First-principles data

Cu4Zn5 (I4/mmm), +1% biaxial strain in the (001) plane by SOGGA => DOS within ~0.2 eV of EF 0.224 states/eV per atom
AsCl₅ (P6₃/mmc), on the lattice of SbCl5 by r2SCAN (remark: doubtful) => directionally averaged hole effective mass (harmonic mean) 5.359 m_0